With HSE06 (relaxed in HSE06), we obtain for interstitial O in amorphous In-Ga-Zn oxide (In:Ga:Zn = 5:1:6) (at a site where it rests at charge 0 as a peroxide ion, with O bonded to Ga at 1.88 Å, Zn at 1.98 Å, and O bonded to Zn at 1.98 Å, Zn at 2.01 Å, Fermi level at the conduction band minimum, against ½O2) (remark: a learned potential made the glass; not checked against measurements, and a related check on crystals missed; one site in one model; includes a lasting rearrangement of the glass) a formation energy (charge -1) of 0.36 eV and a formation energy (charge -2) of -0.75 eV.
Calculations on gaseous Mo(Me-amd) (name: (N,N'-dimethylacetamidinato)molybdenum) with ωB97M-V without VV10//ωB97X-D3(BJ) yield a dipole moment of 2.44 D.
With harmonic transition-state theory on r²SCAN+rVV10//rev-vdW-DF2, we obtain for the reaction TiCpCl2* + AlH3Cl* → TiHCpCl2* + AlH2Cl* on Al-terminated Al3Ti(110) (remark: the same calculation in rev-vdW-DF2 missed its lab check on barriers; may include the slab's own magnetism; only an estimate, as no saddle converged) a log10 of the forward rate constant in s⁻¹ (200 °C, per site at unit coverages) of 8.1, a log10 of the forward rate constant in s⁻¹ (300 °C, per site at unit coverages) of 9.0, a log10 of the forward rate constant in s⁻¹ (400 °C, per site at unit coverages) of 9.6 and a log10 of the backward rate constant in s⁻¹ (300 °C, per site at unit coverages) of 7.5.
Calculations on gaseous ZrCl3(OSiMe3)⁻ (doublet, anion of: trichloro(trimethylsiloxo)zirconium) with ωB97X-D3(BJ) yield a shortest Zr-Cl distance (center to ligand) of 2.439 Å, a longest Zr-Cl distance (center to ligand) of 2.453 Å, a Zr-O distance of 1.978 Å, a smallest Cl-Zr-Cl angle of 98 degrees, a largest Cl-Zr-Cl angle of 135 degrees and a smallest Cl-Zr-O angle of 95 degrees.
Calculations on the Sc_Ni defect 4.2 Å beneath the Al/Ni-terminated (110) surface of NiAl with r²SCAN+rVV10 on rescaled rev-vdW-DF2 geometries (remark: the same calculation in rev-vdW-DF2 missed its lab check on pure metals) yield a substitution energy (Sc taken from solid Sc, Ni returned to ferromagnetic solid Ni) of 2.15 eV.
With DFT (PBEsol), we obtain for a superlattice of alternating rutile TiO2 and GeO2 layers in the (110) orientation (3 and 1 cation planes in turn, stress-free, space group Pmmm, the ideal rutile cell's axes a ≤ b, single domain at 0 K and fixed strain) (remark: the same calculation in r2SCAN+rVV10 missed its lab check; undoped rutile TiO2 comes out much too soft) a permittivity between fields of ±1 MV/cm (normal to the layers) of 56.3, a polarization induced by 1 MV/cm (normal to the layers) of 4.90 μC/cm² and an energy density stored at 1 MV/cm (normal to the layers) of 2.45 J/cm³.
Calculations on HfAu3 in Pmmn (structure optimized with r2SCAN, axes chosen so that b > c > a) with r²SCAN + SOC yield a ballistic conductance per area (across the (111) plane) of 0.486 ×10¹⁵ S/m².
Calculations on the second intermediate in the aqueous oxidation of the Si-Si bond of SiF3-SiH3 (a cluster model of silicon) by H2O2 (3 further explicit waters, etchant at 1 mol/L, multistep oxidation; at this point: adduct) with ωB97M-V/SMD//B3LYP-D4 yield a Si-Si Wiberg bond order (bond to the leaving group) of 0.86, an intrinsic atomic orbital charge on the central Si of 1.65 e, an intrinsic atomic orbital charge on the leaving Si of 0.28 e and a Si-O Wiberg bond order (new bond) of 0.51.
Calculations on t-phase HfO2 (space group P42/nmc) with 18.8 cation% Ti (unstressed, disorder represented by a single Hf26Ti6O64 quasirandom cell) with HSE06 hybrid DFT (remark: not checked against measurements; the tetragonal cell is distorted, and is tetragonal only on average; the cell is held, and may deform if free) yield a mean optical permittivity of 4.56.
With rev-vdW-DF2, we obtain for W(N(CH3)2)2 adsorbed on W(110) (remark: this method missed its lab check) a formation energy (against W(s), CH4(g), NH3(g) and H2(g)) of 1.51 eV.
Calculations on the gas-phase reaction Co(allyl)(CO)3 → Co(CO)3 + allyl with ωB97M(2)//PBE0-D3(BJ) (remark: not checked against measurements; far from the other functionals) yield a bond dissociation enthalpy at 298 K of 382.3 kJ/mol.
Calculations on the gas-phase dissociative ionization e⁻ + GaCl(OiPr) → GaCl + OiPr⁺ (rearranged) + 2 e⁻ with B2GP-PLYP-D3(BJ)//ωB97X-D3(BJ) (remark: not checked against measurements) yield a thermochemical threshold energy at 0 K of 7.24 eV.
Calculations on ReGa3 in P42/mnm (cell and coordinates from the r²SCAN meta-GGA) with HSE06 hybrid DFT yield a mean Fermi velocity of 2.72 ×10⁵ m/s.
Calculations on the gas-phase ion-pair formation e⁻ + SiMeF2 → SiF2⁻ + CH3⁺ + e⁻ with r²SCAN-D4//ωB97X-D3(BJ) (remark: not checked against measurements) yield a thermochemical threshold energy at 0 K of 11.59 eV.
With ωB97M-V//ωB97X-D3(BJ), we obtain for the gas-phase dissociation isoprene⁺ → CH3CCH2⁺ + C2H3 (parent molecule: 2-methyl-1,3-butadiene) (remark: not checked against measurements) a dissociation energy at 0 K of 3.57 eV.
With r2SCAN meta-GGA, we obtain for Ni on Zr's site in monoclinic ZrO2 in P21/c (in its lowest form at each charge) (remark: the supercell may bias an open shell's anisotropy; not checked against measurements) a slope of the formation energy with tensile biaxial strain in the (001) plane (charge -1, Fermi level at the valence band top) of 73 meV/% and a slope of the formation energy with tensile strain under uniaxial stress along [100] (charge -1, Fermi level at the valence band top) of -28 meV/%.
With rev-vdW-DF2, we obtain for an antiparallel bilayer of Bi2Se3 on InSe in AbbA CbAcB stacking (stacking notation starts at the bottom, capitals mark anions, common in-plane lattice imposed on the layers) (remark: not checked against measurements) a valence band maximum relative to the vacuum above of -5.766 eV and a conduction band minimum relative to the vacuum above of -5.117 eV.
With rev-vdW-DF2//r²SCAN+rVV10, we obtain for the reaction O-Zr(NMe2)3* + H2O → O-Zr(NMe2)2(OH)* + HNMe2 (co-reactant's ligand exchange; following O-H* + Zr(NMe2)4 → O-Zr(NMe2)3* + HNMe2; the grafted Zr is bonded to one O and one OH of the surface) on α-cristobalite SiO2(101) terminated by 4.9 non-geminal single silanol groups per nm² (surface supercell of 1.63 nm²) (remark: not checked against measurements; the starting surface has a lower form) an adsorption energy before reaction (negative if bound) of -0.64 eV and a reaction energy (from the separated reactants to the separated products, at the best site found) of -0.60 eV.
Calculations on an O atom (bonded to 1 In and 3 Zn; 3.42 Å from the defect) at an O vacancy (charge 0; the missing O was bonded to 1 In, 1 Ga and 2 Zn; nearest metals Ga at 1.7 Å, Zn at 1.7 Å, Zn at 1.9 Å, In at 2.8 Å and Ga at 3.5 Å) in amorphous In-Ga-Zn-O (In:Ga:Zn = 1:3:6) with HSE06 on r²SCAN geometries (remark: such values missed their lab check; a learned potential made the glass) yield a quadrupole coupling C_Q of ¹⁷O of 3.82 MHz.
Calculations on amorphous InGaZnO4 (defect-free, quenched sample 6) with HSE06 ΔSCF on r²SCAN geometries (remark: such values missed their lab check; a learned potential made the glass) yield a change in the mean binding-energy difference O 1s less In 3d (relative to crystalline In2O3) of 0.14 eV, a change in the mean binding-energy difference O 1s less Ga 2p (relative to crystalline β-Ga2O3) of -0.24 eV and a change in the mean binding-energy difference O 1s less Zn 2p (relative to crystalline ZnO) of -0.34 eV.
With HSE06 on r²SCAN geometries, we obtain for W-doped In2O3 (Ia-3, 9.5×10²⁰ cm⁻³, 3.12% of In sites substituted) (uncharged dopants in a regular array, each next to 6 oxygen atoms, r2SCAN lattice as before doping, point symmetry 2 at the dopant, SOC ignored) (remark: not checked against measurements; another form is close in energy, and other methods may prefer it) a magnetic moment per dopant of 2.58 μB, a magnetic moment on W of 1.54 μB and a magnetic moment on W's neighbors of 0.04 μB.
With ωB97M-V/SMD//B3LYP-D4 with no outer waters, we obtain for aqueous-phase [BaCl(OH)(H2O)7] (distorted tricapped trigonal prismatic, singlet) an intrinsic atomic orbital charge on Ba of 1.82 e, an intrinsic atomic orbital charge on the Cl ligand of -0.86 e, a mean intrinsic atomic orbital charge per water ligand of -0.05 e, an intrinsic atomic orbital charge on the hydroxide ligand of -0.59 e and an intrinsic atomic orbital charge on the most positive H of 0.424 e.
Calculations on low-temperature Ni3Sn2 (r2SCAN cell and atomic positions, with c > a > b) with DFT (PBEsol) yield a mean Fermi velocity of 3.86 ×10⁵ m/s.
Calculations on the gas-phase dissociative electron attachment e⁻ + Ge(NMe2)4 → Ge(NMe2)3 + NMe2⁻ with ωB97M-V//ωB97X-D3(BJ) (remark: not checked against measurements) yield a thermochemical threshold energy at 0 K of 2.67 eV.
With rev-vdW-DF2//r²SCAN+rVV10, we obtain for the reaction H(surface) + HF(g) → F(surface) + H2(g) on Si(111), with one H on each top Si atom, after replacing 5.2 H per nm² by F (1.15 nm² cell) (remark: r2SCAN+rVV10 missed its lab check on metals) a mean reaction energy (from zero up to this coverage) of -0.95 eV and a mean reaction energy (from 2.6 per nm² up to this coverage) of -0.93 eV.
With r2SCAN meta-GGA, we obtain for the Si self-interstitial in 4H-silicon carbide (4H polytype, charge +2, atom: Si with 4 C at 1.82 to 2.00 Å and 1 Si at 2.36 Å, bonded to the defect's own Si) a Bader charge of Si (ground state) of 2.69 e and a change in the Bader charge of Si (from the perfect crystal) of -0.05 e.
With RPBE//rev-vdW-DF2, we obtain for the reaction Ru(acac)3* → Ru(CH3C(O)CC(CH3)O)(acac)2* + H* on Al-terminated RuAl(100) (acac: acetylacetonate) (remark: a much lower path may exist) an activation barrier from the adsorbed reactant of 3.02 eV and an energy of the transition state relative to the gas-phase reactant of 2.16 eV.
Calculations on the gas-phase ion-pair formation e⁻ + InBr3(NHMe2) → InBr2(NHMe2)⁺ + Br⁻ + e⁻ with PBE0-D3(BJ)//ωB97X-D3(BJ) (remark: not checked against measurements) yield a thermochemical threshold energy at 0 K of 6.83 eV.
Calculations on the Σ89 (850)[001] symmetric tilt grain boundary in fcc Ir with r2SCAN meta-GGA yield a radius of the largest interstitial hole, to the nearest nucleus of 2.26 Å.
Calculations on Cu-site Zr at the (111) ESF in copper in Fm-3m with r2SCAN meta-GGA (remark: this method missed its lab check) yield a change in the fault energy per 1% of sites (estimated for a dilute random solution) of -3.4 mJ/m².
With transition-state theory on r²SCAN+rVV10 (no better than guessing on published processes), we obtain for the initial uptake of TiI4 with no inhibitor on H-Si(100) (2×1, singly terminated dimer atoms) relative to a-SiO2 at a surface OH coverage of 4.1 nm⁻² (precursor gas at 10 Pa) (remark: this method missed its lab check on sticking probabilities; first steps on ideal surfaces, not a film's selectivity; one patch of a glass that a learned potential made; the limits are for a further step that takes 1 s or no time; the slab has a lower form; this approach missed its lab check on selectivity; uptake on SiO2 may be too low) a lower limit of log10 of the uptake rate on H-terminated Si over that on SiO2 (250 °C) of -15.3, a lower limit of log10 of the uptake rate on H-terminated Si over that on SiO2 (400 °C) of -11.7, a lower limit of log10 of the uptake rate on H-terminated Si over that on SiO2 (550 °C) of -9.4, a upper limit of log10 of the uptake rate on H-terminated Si over that on SiO2 (250 °C) of -9.1, a upper limit of log10 of the uptake rate on H-terminated Si over that on SiO2 (400 °C) of -6.9 and a upper limit of log10 of the uptake rate on H-terminated Si over that on SiO2 (550 °C) of -5.4.
With PBE0-D3(BJ) on r²SCAN+rVV10 geometries, we obtain for the reaction Si-CH3 + H2 → Si-H + CH4 of one molecule with one Si-CH3 bond in hydrogenated a-SiCN containing 39 atom % H (Si36N22C28H54 supercell) (averaged over 3 representative bonds) (remark: barely checked against measurements; the glass is a bond-switching model; probably about 0.2 eV too low, to judge by coupled cluster on molecules) a transition-state energy (relative to the free gas and the empty glass) of 2.80 eV and an activation barrier (from the molecule's lowest state beside the bond) of 2.94 eV.